Simulation summary

* ScBiO$_{3}$ [Cc]: PBEsol CBM effective mass 0.51 m₀
* h-MgO [P63/mmc], +1.5% uniaxial strain along [0001]: HSE06@PBE calculated VBM–CBM gap 4.79 eV [measured: unstrained MgO (magnesia, Fm-3m): band gap = 7.8 eV]
* Au$_{2}$In$_{2}$SnSb [Pmm2]: MACE-MPA-0 (machine-learned potential) modulus of rigidity (Hill average) 7.34 GPa, VRH-averaged elastic modulus E 21.15 GPa, polycrystalline Poisson's ratio ν (Hill average) 0.441, longitudinal wave velocity of the polycrystalline aggregate 2.749 km/s, isotropic aggregate V$_{S}$ 0.891 km/s, Debye temperature from elastic wave velocities 102.1 K
* Ca$_{2}$SnTiO$_{6}$ [Pmm2]: PBE crystal density 4.351 g/cm^3, mean distance to the closest neighbouring atom 2.021 Å, a-axis length 3.942 Å, b 7.843 Å, length of lattice vector c 4.231 Å, average distance from the Ca site to its 12 nearest neighbors 2.854 Å
* Al$_{2}$PAs [P3m1]: PET-OMat-S (machine-learned potential) volume 22.2 Å^3/atom
* Li$_{2}$CaTa$_{2}$O$_{7}$ [I4/mmm]: PBEsol volume 11.7 Å^3/atom
* AlSbO2Se2 [Cmmm]: PET-OMat-S (machine-learned potential) volume 17.5 Å^3/atom
* In$_{4}$Al$_{4}$N$_{5}$P$_{3}$ [Pm]: PBEsol calculated VBM–CBM gap 0.00 eV